DFT results

Calculations on the N–N complex (NO–NO) in corundum (Al2O3) (charge +2, spin 1, about C1 symmetry, nucleus: Al with 4 O at 1.74 to 2.08 Å and 2 N at 1.94 to 2.08 Å, 1.94 Å from the atom with the most spin) with DD-PBE0 on HSE06 geometries yield an e²qQ/h of ²⁷Al of 6.80 MHz and a spin density integrated over the atom's Voronoi cell of 0.041 electrons.
Calculations on the reaction [C11H19O2]* + Ru(tmm)(CO)3 → [C11H19O2]Ru(tmm)(CO)2* + CO (Ru(tmm)(CO)3 = tricarbonyl(trimethylenemethane)ruthenium) at a full inhibitor layer of 2,2,6,6-tetramethyl-3,5-heptanedione (enol) (bound by Hthd + OH* → C11H19O2* + H2O; 1.4 per nm²) on OH-terminated amorphous SiO2 (4.1 OH nm⁻²) (A = 1.45 nm², P = 10 Pa) with transition-state theory on optB88-vdW//r2SCAN+rVV10 (remark: not checked against measurements; an unconfirmed saddle; one patch of a glass that a learned potential made; the reference layer relaxed to a lower form; the slab has a lower form; with estimated vibrations) yield a decadic logarithm of the rate coefficient in s⁻¹ for reaction out of the adsorbed state at 250 °C of -10.8.
Calculations on the N–Ga complex (NO–GaZn) in InGaZnO4 (space group P2/m) (ordered cations, ground-state configuration in each charge state) with DD-r2SCAN (remark: the supercell may bias an open shell's anisotropy; not checked against measurements) yield a sensitivity of the defect formation energy to biaxial tensile strain in the (001) plane, charge state +1, electron chemical potential at the VBM of 99 meV/% and a strain derivative of the defect formation energy under uniaxial tension along [100], charge state +1, Fermi level at the VBM of 28 meV/%.
Calculations on Sc(Me-amd)Cp adsorbed on Al/Sc-terminated Al3Sc(111) (Me-amd: N,N'-dimethylacetamidinate) with rev-vdW-DF2 yield a length of the longest C-C bond within the adsorbed species of 1.50 Å.